Ga2MnV (F-43m)
functional: PBEsol
V/N: 12.6 Å³ per atom